Computed values

Formula	Symmetry	System	Method	Remark	Unrelaxed work of separation (both surfaces combined) [J/m2]	Rigid separation energy per cut bond [eV]
SiO2	P3121	cleavage on the (01-12) plane, α-quartz structure, cut between atomic planes 0.23 Å apart, with O outermost on one side and Si on the other	r2SCAN	not checked against measurements; a lower magnetic state may have been missed; may depend on the slab's thickness; the indices depend on the axes' setting, which may be turned 180° about c from the usual one	6.95	5.38